First-principles data

According to r2SCAN+rVV10, Y2InP (yttrium indium phosphide) (space group R-3m, #166) has a band centre from the Fermi level (filled shells, P 3p) of -2.89 eV.

According to DFT (r2SCAN), La2Ni4GaP3 (lanthanum nickel gallium phosphide) (space group P-4m2, #115) has a band centre from the Fermi level (filled shells, Ga 4s) of -6.76 eV, an electrons per atom (filled shells, Ga 4p) of 2.2, an electrons per atom (filled shells, P 3p) of 3.8 and a band centre from the Fermi level (filled shells, P 3p) of -4.20 eV.

At the DFT (r2SCAN) level, Cu3GeS4 (space group I-42m, #121) shows a band centre from the Fermi level (filled shells, S 3p) of -4.01 eV.

At the r2SCAN+rVV10 level, ordered LaSe0.2S0.8 (space group Immm, #71) shows a band centre from the Fermi level (filled shells, S 3p) of -4.64 eV.